Computed values

| Crystal | Symmetry | System | Theory | Result |
|---|---|---|---|---|
| In3Ga2P5 | R-3m | on the lattice of In3Al2P5 | r2SCAN | mean density of states in a window of roughly ±0.2 eV centred on EF 0.448 states/eV per atom |
| Cr1 Ir6 V1 | P4/mmm | - | OFR2 | E_form -0.35 eV per atom |
| Ge6 Mo1 Ti2 | C222 | -1% (001) biaxial strain | r2SCAN | unit-cell edge length a 4.842 Å; unit-cell parameter b 8.404 Å; c-axis length 6.730 Å; volumetric mass density 7.609 g cm⁻³; average nearest-neighbor distance ⟨dNN⟩ 2.634 Å; distance from molybdenum to the closest atom in its first coordination shell 2.649 Å |
| Ba2TlPCl2 | P-6m2 | +4.5% biaxial strain in the (0001) plane | MACE-MPA-0 (machine-learned potential) | E_strained − E_unstrained 20.15 meV/atom; mean biaxial stress (tension positive) 1.762 GPa |
| As1 Br1 Ca3 Cl2 | P4/mmm | - | r2SCAN | C13 13.34 GPa; C33 99.24 GPa; C44 20.91 GPa; Hill-averaged Poisson ratio 0.224; speed of sound (longitudinal, polycrystalline) 5.122 km s⁻¹; aggregate shear-wave velocity VS 3.054 km s⁻¹ |
| Cu1 Hf1 Ti1 | Cmmm | - | optB88-vdW | average volume per atom 17.0 Å3/atom |
| Ca1 Co1 Ge1 | Pnma | under 6 GPa pressure | r2SCAN+rVV10 | average volume per atom 16.1 Å3/atom |
| Mg2 O3 Pd1 | Immm | sheared by +2.25% between the [100] and [010] axes | vdW-DF | computed band gap Eg 0.00 eV |
| Al1 In2 Se2 Te1 | Cm | -1% (001) biaxial strain | LDA | me* 0.13 m₀ |
| Ga4Bi3N | Pm-3m | - | LAK | E_form 0.77 eV per atom |
| C4H6N6O3 | C2/c | +1.2% biaxial strain in the (001) plane | rVV10 | E_strained − E_unstrained 0.351 meV/atom; mean biaxial stress (tension positive) 0.508 GPa |
| Cu2 In2 Pd3 | R-3m | - | PBEsol | mean density of states in a window of roughly ±0.2 eV centred on EF 0.358 states/eV per atom |